Computed values

When holes in Ba6OSe3S2 (space group C2/m) is calculated with HSE06 + SOC, the S at carrier concentration 1e+18 cm⁻³ and T = 900 K is 727 μV/K, the S at carrier concentration 1e+19 cm⁻³ and T = 900 K is 530 μV/K, the S at carrier concentration 1e+20 cm⁻³ and T = 900 K is 336 μV/K and the S at carrier concentration 1e+21 cm⁻³ and T = 900 K is 167 μV/K.

When electrons in CsCO2N5 (space group C2/c) is calculated with r2SCAN + SOC (remark: The electrons are so heavy that they may hop rather than move in bands, which the calculation assumes), the S at carrier concentration 1e+18 cm⁻³ and T = 900 K is -864 μV/K, the S at carrier concentration 1e+19 cm⁻³ and T = 900 K is -666 μV/K, the S at carrier concentration 1e+20 cm⁻³ and T = 900 K is -467 μV/K and the S at carrier concentration 1e+21 cm⁻³ and T = 900 K is -265 μV/K.

We ran HSE06 + SOC on hole carriers in Cu2InBSe4 (space group I-4, no. 82) and found that its S at carrier concentration 1e+18 cm⁻³ and T = 900 K is 735 μV/K, its S at carrier concentration 1e+19 cm⁻³ and T = 900 K is 537 μV/K, its S at carrier concentration 1e+20 cm⁻³ and T = 900 K is 343 μV/K and its S at carrier concentration 1e+21 cm⁻³ and T = 900 K is 172 μV/K.

When CB electrons in silver copper indium selenide AgCuIn2Se4 (space group I-42m, no. 121) is calculated with HSE06 + SOC, the S at carrier concentration 1e+18 cm⁻³ and T = 900 K is -286 μV/K and the S at carrier concentration 1e+19 cm⁻³ and T = 900 K is -161 μV/K.

We ran HSE06 + SOC on holes in Sr2LaTaO6 (space group P21/c) (remark: The holes are so heavy that they may hop rather than move in bands, which the calculation assumes) and found that its S at carrier concentration 1e+18 cm⁻³ and T = 900 K is 853 μV/K, its S at carrier concentration 1e+19 cm⁻³ and T = 900 K is 655 μV/K, its S at carrier concentration 1e+20 cm⁻³ and T = 900 K is 456 μV/K and its S at carrier concentration 1e+21 cm⁻³ and T = 900 K is 257 μV/K.

When CB electrons in lead cadmium oxide PbCdO3 (space group Pnma, no. 62) is calculated with HSE06 + SOC, the S at carrier concentration 1e+18 cm⁻³ and T = 900 K is -356 μV/K, the S at carrier concentration 1e+19 cm⁻³ and T = 900 K is -210 μV/K and the S at carrier concentration 1e+20 cm⁻³ and T = 900 K is -73 μV/K.

We ran HSE06 + SOC on CB electrons in LaScGeO5 (space group C2/c, no. 15) and found that its S at carrier concentration 1e+18 cm⁻³ and T = 900 K is -543 μV/K, its S at carrier concentration 1e+19 cm⁻³ and T = 900 K is -347 μV/K and its S at carrier concentration 1e+20 cm⁻³ and T = 900 K is -164 μV/K.

When CB electrons in wurtz-stannite Li2CdGeO4 is calculated with HSE06 + SOC, the S at carrier concentration 1e+18 cm⁻³ and T = 900 K is -512 μV/K, the S at carrier concentration 1e+19 cm⁻³ and T = 900 K is -316 μV/K and the S at carrier concentration 1e+20 cm⁻³ and T = 900 K is -139 μV/K.

We ran HSE06 + SOC on holes in KLaSi(CN2)4 (space group P21212) and found that its S at carrier concentration 1e+18 cm⁻³ and T = 900 K is 770 μV/K, its S at carrier concentration 1e+19 cm⁻³ and T = 900 K is 571 μV/K, its S at carrier concentration 1e+20 cm⁻³ and T = 900 K is 373 μV/K and its S at carrier concentration 1e+21 cm⁻³ and T = 900 K is 172 μV/K.

We ran r2SCAN + SOC on hole carriers in double perovskite Ba2LuSbO6 and found that its S at carrier concentration 1e+18 cm⁻³ and T = 900 K is 894 μV/K, its S at carrier concentration 1e+19 cm⁻³ and T = 900 K is 696 μV/K, its S at carrier concentration 1e+20 cm⁻³ and T = 900 K is 497 μV/K and its S at carrier concentration 1e+21 cm⁻³ and T = 900 K is 299 μV/K.

When CB electrons in SrGaSbO (space group P63mc, no. 186) is calculated with r2SCAN + SOC, the S at carrier concentration 1e+18 cm⁻³ and T = 900 K is -682 μV/K, the S at carrier concentration 1e+19 cm⁻³ and T = 900 K is -489 μV/K, the S at carrier concentration 1e+20 cm⁻³ and T = 900 K is -294 μV/K and the S at carrier concentration 1e+21 cm⁻³ and T = 900 K is -119 μV/K.

When CB electrons in layered LiRhO2 is calculated with HSE06 + SOC, the S at carrier concentration 1e+18 cm⁻³ and T = 900 K is -811 μV/K, the S at carrier concentration 1e+19 cm⁻³ and T = 900 K is -612 μV/K, the S at carrier concentration 1e+20 cm⁻³ and T = 900 K is -415 μV/K and the S at carrier concentration 1e+21 cm⁻³ and T = 900 K is -223 μV/K.

We ran HSE06 + SOC on CB electrons in bradleyite (Na3Mg(CO3)(PO4)) and found that its S at carrier concentration 1e+18 cm⁻³ and T = 900 K is -571 μV/K, its S at carrier concentration 1e+19 cm⁻³ and T = 900 K is -374 μV/K and its S at carrier concentration 1e+20 cm⁻³ and T = 900 K is -186 μV/K.

When CB electrons in struvite-type KMgAsO4·6H2O is calculated with HSE06 + SOC, the S at carrier concentration 1e+18 cm⁻³ and T = 900 K is -553 μV/K, the S at carrier concentration 1e+19 cm⁻³ and T = 900 K is -356 μV/K and the S at carrier concentration 1e+20 cm⁻³ and T = 900 K is -172 μV/K.

We ran HSE06 + SOC on CB electrons in Sr3Sc2TeO9 (space group P-3m1, no. 164) and found that its S at carrier concentration 1e+18 cm⁻³ and T = 900 K is -697 μV/K, its S at carrier concentration 1e+19 cm⁻³ and T = 900 K is -499 μV/K, its S at carrier concentration 1e+20 cm⁻³ and T = 900 K is -308 μV/K and its S at carrier concentration 1e+21 cm⁻³ and T = 900 K is -142 μV/K.

We ran r2SCAN + SOC on CB electrons in Ba3Ga3TaSi2O14 (space group P321, no. 150) and found that its S at carrier concentration 1e+18 cm⁻³ and T = 900 K is -636 μV/K, its S at carrier concentration 1e+19 cm⁻³ and T = 900 K is -439 μV/K, its S at carrier concentration 1e+20 cm⁻³ and T = 900 K is -250 μV/K and its S at carrier concentration 1e+21 cm⁻³ and T = 900 K is -94 μV/K.

We ran HSE06 + SOC on CB electrons in strontium gold phosphide Sr2AuP (space group P21/m, no. 11) and found that its S at carrier concentration 1e+18 cm⁻³ and T = 900 K is -610 μV/K, its S at carrier concentration 1e+19 cm⁻³ and T = 900 K is -425 μV/K, its S at carrier concentration 1e+20 cm⁻³ and T = 900 K is -238 μV/K and its S at carrier concentration 1e+21 cm⁻³ and T = 900 K is -115 μV/K.

We ran r2SCAN + SOC on electrons in PdSeO3 (space group P21/m) (remark: The undoped crystal's own electrons and holes change the coefficient by 10 μV/K or more up to 10¹⁸ per cm³ at 900 K, and the second set's often at heavier doping and lower temperature too. Those values hang on the gap, and on giving electrons and holes the same relaxation time. r2SCAN usually makes a gap too narrow. HSE06 gives these bands a gap of 2.80 eV) and found that its S at carrier concentration 1e+18 cm⁻³ and T = 900 K is -757 μV/K, its S at carrier concentration 1e+19 cm⁻³ and T = 900 K is -606 μV/K, its S at carrier concentration 1e+20 cm⁻³ and T = 900 K is -409 μV/K and its S at carrier concentration 1e+21 cm⁻³ and T = 900 K is -215 μV/K.

We ran HSE06 + SOC on electrons in Al4As2O9 (space group Pbam) and found that its S at carrier concentration 1e+18 cm⁻³ and T = 900 K is -616 μV/K, its S at carrier concentration 1e+19 cm⁻³ and T = 900 K is -418 μV/K, its S at carrier concentration 1e+20 cm⁻³ and T = 900 K is -227 μV/K and its S at carrier concentration 1e+21 cm⁻³ and T = 900 K is -82 μV/K.

We ran HSE06 + SOC on hole carriers in Ba2NCl (space group R-3m, no. 166) and found that its S at carrier concentration 1e+18 cm⁻³ and T = 900 K is 825 μV/K, its S at carrier concentration 1e+19 cm⁻³ and T = 900 K is 627 μV/K, its S at carrier concentration 1e+20 cm⁻³ and T = 900 K is 428 μV/K and its S at carrier concentration 1e+21 cm⁻³ and T = 900 K is 233 μV/K.

When CB electrons in oxide argyrodite Li6O(PO4)Br is calculated with r2SCAN + SOC, the S at carrier concentration 1e+18 cm⁻³ and T = 900 K is -560 μV/K, the S at carrier concentration 1e+19 cm⁻³ and T = 900 K is -363 μV/K and the S at carrier concentration 1e+20 cm⁻³ and T = 900 K is -177 μV/K.

We ran HSE06 + SOC on CB electrons in Ca6Se5S (space group C2/m, no. 12) and found that its S at carrier concentration 1e+18 cm⁻³ and T = 900 K is -631 μV/K, its S at carrier concentration 1e+19 cm⁻³ and T = 900 K is -433 μV/K, its S at carrier concentration 1e+20 cm⁻³ and T = 900 K is -240 μV/K and its S at carrier concentration 1e+21 cm⁻³ and T = 900 K is -80 μV/K.

We ran HSE06 + SOC on CB electrons in β-SbO2 (space group C2/c, no. 15) and found that its S at carrier concentration 1e+18 cm⁻³ and T = 900 K is -655 μV/K, its S at carrier concentration 1e+19 cm⁻³ and T = 900 K is -457 μV/K, its S at carrier concentration 1e+20 cm⁻³ and T = 900 K is -261 μV/K and its S at carrier concentration 1e+21 cm⁻³ and T = 900 K is -86 μV/K.

We ran r2SCAN + SOC on holes in Bi2ZnPdO6 (space group R3) (remark: The undoped crystal's own electrons and holes change the coefficient by 10 μV/K or more up to 10¹⁸ per cm³ at 600 K and up to 10¹⁹ at 900 K, and the second set's often at heavier doping and lower temperature too. Those values, of which some even have their sign reversed, hang on the gap, and on giving electrons and holes the same relaxation time. r2SCAN usually makes a gap too narrow. HSE06 gives these bands a gap of 1.74 eV) and found that its S at carrier concentration 1e+18 cm⁻³ and T = 900 K is -322 μV/K, its S at carrier concentration 1e+19 cm⁻³ and T = 900 K is 364 μV/K, its S at carrier concentration 1e+20 cm⁻³ and T = 900 K is 444 μV/K and its S at carrier concentration 1e+21 cm⁻³ and T = 900 K is 251 μV/K.

We ran r2SCAN + SOC on hole carriers in NaZn(SO4)F (space group C2/c, no. 15) and found that its S at carrier concentration 1e+18 cm⁻³ and T = 900 K is 852 μV/K, its S at carrier concentration 1e+19 cm⁻³ and T = 900 K is 654 μV/K, its S at carrier concentration 1e+20 cm⁻³ and T = 900 K is 456 μV/K and its S at carrier concentration 1e+21 cm⁻³ and T = 900 K is 257 μV/K.

We ran r2SCAN + SOC on CB electrons in Ag2CdSiTeSe3 (space group Cm, no. 8) (remark: The undoped crystal's own electrons and holes change the coefficient by 10 μV/K or more up to 10¹⁸ per cm³ at 900 K, and the second set's often at heavier doping and lower temperature too. Those values hang on the gap, and on giving electrons and holes the same relaxation time. r2SCAN usually makes a gap too narrow. HSE06 gives these bands a gap of 1.20 eV) and found that its S at carrier concentration 1e+18 cm⁻³ and T = 900 K is -316 μV/K, its S at carrier concentration 1e+19 cm⁻³ and T = 900 K is -196 μV/K and its S at carrier concentration 1e+20 cm⁻³ and T = 900 K is -82 μV/K.

We ran r2SCAN + SOC on CB electrons in ordered CdSe0.25S0.75 (space group R3m, no. 160) and found that its S at carrier concentration 1e+18 cm⁻³ and T = 900 K is -395 μV/K, its S at carrier concentration 1e+19 cm⁻³ and T = 900 K is -208 μV/K and its S at carrier concentration 1e+20 cm⁻³ and T = 900 K is -75 μV/K.

When CB electrons in BiPtSbO6 (space group P-31c, no. 163) is calculated with HSE06 + SOC, the S at carrier concentration 1e+18 cm⁻³ and T = 900 K is -737 μV/K, the S at carrier concentration 1e+19 cm⁻³ and T = 900 K is -539 μV/K, the S at carrier concentration 1e+20 cm⁻³ and T = 900 K is -341 μV/K and the S at carrier concentration 1e+21 cm⁻³ and T = 900 K is -145 μV/K.

We ran r2SCAN + SOC on hole carriers in platinum chromium oxide PtCr2O8 (space group C2/m, no. 12) (remark: The undoped crystal's own electrons and holes change the coefficient by 10 μV/K or more up to 10¹⁹ per cm³ at 900 K, and the second set's often at heavier doping and lower temperature too. Those values, of which some even have their sign reversed, hang on the gap, and on giving electrons and holes the same relaxation time. r2SCAN usually makes a gap too narrow. HSE06 gives these bands a gap of 2.12 eV) and found that its S at carrier concentration 1e+18 cm⁻³ and T = 900 K is -15 μV/K, its S at carrier concentration 1e+19 cm⁻³ and T = 900 K is 520 μV/K, its S at carrier concentration 1e+20 cm⁻³ and T = 900 K is 386 μV/K and its S at carrier concentration 1e+21 cm⁻³ and T = 900 K is 186 μV/K.

When hole carriers in stannite Cu2HgGeS4 is calculated with r2SCAN + SOC (remark: The undoped crystal's own electrons and holes change the coefficient by 10 μV/K or more up to 10¹⁹ per cm³ at 600 K and up to 10²⁰ at 900 K, and the second set's often at heavier doping and lower temperature too. Those values, of which some even have their sign reversed, hang on the gap, and on giving electrons and holes the same relaxation time. r2SCAN usually makes a gap too narrow. HSE06 gives these bands a gap of 1.09 eV), the S at carrier concentration 1e+18 cm⁻³ and T = 900 K is -107 μV/K, the S at carrier concentration 1e+19 cm⁻³ and T = 900 K is 33 μV/K, the S at carrier concentration 1e+20 cm⁻³ and T = 900 K is 336 μV/K and the S at carrier concentration 1e+21 cm⁻³ and T = 900 K is 179 μV/K.

When CB electrons in strontium niobium oxide Sr5Nb4O15 (space group P-3m1, no. 164) is calculated with r2SCAN + SOC, the S at carrier concentration 1e+18 cm⁻³ and T = 900 K is -784 μV/K, the S at carrier concentration 1e+19 cm⁻³ and T = 900 K is -586 μV/K, the S at carrier concentration 1e+20 cm⁻³ and T = 900 K is -389 μV/K and the S at carrier concentration 1e+21 cm⁻³ and T = 900 K is -199 μV/K.

We ran HSE06 + SOC on CB electrons in K2GeSe3 (space group P-1, no. 2) and found that its S at carrier concentration 1e+18 cm⁻³ and T = 900 K is -689 μV/K, its S at carrier concentration 1e+19 cm⁻³ and T = 900 K is -491 μV/K, its S at carrier concentration 1e+20 cm⁻³ and T = 900 K is -294 μV/K and its S at carrier concentration 1e+21 cm⁻³ and T = 900 K is -102 μV/K.